At the r2SCAN+rVV10//rev-vdW-DF2 level, the dissociation of adsorbed SiHI2 into adsorbed SiHI and I on Mo(111) (remark: the same calculation in rev-vdW-DF2 missed its lab check; the saddle is mainly another motion than the bond's breaking; a reactant or product has no intact minimum; further bonds break past the saddle) shows an activation barrier from the adsorbed reactant of 0.04 eV.

At the HSE06 at r2SCAN's lattice level, Sn_Hf-N_i in m-hafnium(IV) oxide (charge state +2, C1 symmetry) shows a mean distance from N to 2 O neighbours (for the defect's N) of 1.347 Å.

According to r²SCAN, a Zn atom (bonded to 3 O; 2.30 Å from the defect) at interstitial H (charge +1; as a hydroxyl; nearest metals Zn at 2.3 Å, Zn at 2.4 Å, Ga at 2.5 Å, Ga at 2.8 Å and In at 3.2 Å) in amorphous InGaZnO4 quenched at 270 K/ps (remark: such values missed their lab check; a learned potential made the glass) has a quadrupole coupling C_Q of ⁶⁷Zn of 54.4 MHz and a field-gradient asymmetry η of 0.40.

According to r2SCAN + Boltzmann transport with a constant relaxation time, alpha-diplatinum silicide (structure optimized with r2SCAN) (remark: this method missed its lab check on Hall coefficients for a constant mean free path; the mean Hall coefficient's sign depends on the scattering that is assumed; so anisotropic that a polycrystal's value can lie far from the mean) has an ordinary weak-field Hall coefficient at 295 K (negative if electron-like) (field along a) of -0.699 ×10⁻¹⁰ m³/C, an ordinary weak-field Hall coefficient at 295 K (negative if electron-like) (field along c) of 0.594 ×10⁻¹⁰ m³/C and an ordinary weak-field Hall coefficient at 295 K (negative if electron-like) (averaged over directions) of -0.268 ×10⁻¹⁰ m³/C.

At the transition-state theory on ωB97M-V//r2SCAN+rVV10 level, the ligand transfer F* + B(CH3)3 → CH3* + BF(CH3)2, which hands CH3 to a top Zn atom (originally bonded to 4 F and 1 O) on fluorinated (10-10) facet of wurtzite-phase ZnO carrying 11.9 F per square nanometre (surface unit cell of 1.34 nm²) (remark: r2SCAN+rVV10 missed its lab check on barriers; the surface is metastable, as it has a lower form) shows a log10 of the rate constant of crossing the barrier in s⁻¹ (from the adsorbed state, 150 °C) of 5.4, a log10 of the rate constant of crossing the barrier in s⁻¹ (from the adsorbed state, 250 °C) of 6.8 and a log10 of the rate constant of crossing the barrier in s⁻¹ (from the adsorbed state, 350 °C) of 7.8.

According to transition-state theory on PBE0-D3(BJ), the gas-phase reaction SbH2(OEt) → SbH3 + MeCHO (remark: not checked against measurements) has a log10 of the high-pressure rate constant in s⁻¹ (200 °C) of -10.5, a log10 of the high-pressure rate constant in s⁻¹ (300 °C) of -6.3 and a log10 of the high-pressure rate constant in s⁻¹ (400 °C) of -3.3.

According to r2SCAN-D4//ωB97X-D3(BJ), the gas-phase dissociative ionization e⁻ + Ga(EtCp)Me2 → GaMe2 + EtCp⁺ + 2 e⁻ (remark: not checked against measurements; a ground state's spin is unsure) has a thermochemical threshold energy at 0 K of 10.53 eV.

At the r2SCAN+rVV10 on rescaled rev-vdW-DF2 geometries level, Al/Sc-terminated Al3Sc(111) with one Al atom 4.9 Å below the surface replaced by Pd (remark: the same calculation in rev-vdW-DF2 missed its lab check on pure metals) shows a substitution energy (Pd taken from solid Pd, Al returned to solid Al) of -0.88 eV.